r2SCAN meta-GGA run on Sc5Ti2B8C2H2 in R-3m, no. 166 finished: formation enthalpy = -0.8 eV atom⁻¹
r2SCAN meta-GGA run on Zr2SiN4 in Fd-3m, no. 227 finished: formation enthalpy = -1.3 eV atom⁻¹
r2SCAN meta-GGA run on Ti13Sn8N7 in R-3m, no. 166 finished: formation enthalpy = -1.1 eV atom⁻¹
r2SCAN+U run on MgFe5O9 in P-1, no. 2 finished: formation enthalpy = -1.8 eV atom⁻¹
r2SCAN meta-GGA run on Ca15Ge17O48 in P1 finished: formation enthalpy = -2.5 eV atom⁻¹
r2SCAN+rVV10 run on Ag3SF in P-1, no. 2 finished: formation enthalpy = -0.6 eV atom⁻¹
r2SCAN meta-GGA run on Ca3Sc8ThO16 in Pmn21, no. 31 finished: formation enthalpy = -3.6 eV atom⁻¹
r2SCAN meta-GGA run on W2MoGeSi5 in Fmm2, no. 42 finished: formation enthalpy = -0.3 eV atom⁻¹
r2SCAN meta-GGA run on In4AlN5 in I-4 finished: formation enthalpy = -0.4 eV atom⁻¹
rev-vdW-DF2 run on AgGa6Br6Cl5 in P1, no. 1 finished: formation enthalpy = -0.8 eV atom⁻¹
r2SCAN+U run on Ba4Mn4VO3(PO4)(P2O7)3 in P1, no. 1 finished: formation enthalpy = -2.8 eV atom⁻¹
r2SCAN meta-GGA run on Ni4Mn4Ti7TaO24 in R3, no. 146 finished: formation enthalpy = -2.6 eV atom⁻¹